{"compound": "tetragonal yttrium disilicide", "system": "Ag substitutional on Y (Ag_Y), 1/18 substitution", "method": "HISS", "electronic DOS in a window of about ±0.4 eV centered on the Fermi energy [states/eV per atom]": 0.344}
{"compound": "TiNbGe", "space_group": "P4/nmm", "system": "(101) surface, 9.7 Å film", "method": "HSE06", "remark": "doubtful: it includes the strain energy of another functional's geometry", "E_surf [J/m^2]": 2.6}
{"compound": "cubic HfFeRhAl", "space_group": "F-43m", "method": "HSE06", "remark": "doubtful", "computed electronic band gap [eV]": 1.1}
{"compound": "(100)-oriented monoclinic HfNb5C4 surface", "space_group": "C2/m", "system": "13.2 Å thick film", "method": "HSE06", "computed electronic band gap [eV]": 0.0}
{"compound": "Fe3Co", "space_group": "P4/nmm", "system": "(100) surface, 8.4 Å film", "method": "r2SCAN", "computed electronic band gap [eV]": 0.0}
{"compound": "(010)-oriented orthorhombic MnFe5Co2 surface", "space_group": "Cmm2", "system": "7.9 Å thick film", "method": "PBEsol", "remark": "doubtful", "net spin moment [μB/atom]": 1.9}
{"compound": "orthorhombic SrCuInS3", "space_group": "Cmcm", "system": "As substitutional on S (As_S) (6-fold site), 1/18 substitution", "method": "PBEsol", "computed widest DOS gap near the Fermi level EF [eV]": 0.367, "computed energy of the lowest unoccupied state relative to the highest occupied state [eV]": 0.000}
{"compound": "orthorhombic Co4In3Sn4Pb", "space_group": "Amm2", "method": "r²SCAN+rVV10", "electronic DOS in a window of about ±0.4 eV centered on the Fermi energy [states/eV per atom]": 0.678, "mixing energy relative to CoInSn and CoSnPb in the P4/mbm structure [meV per atom]": 3.669}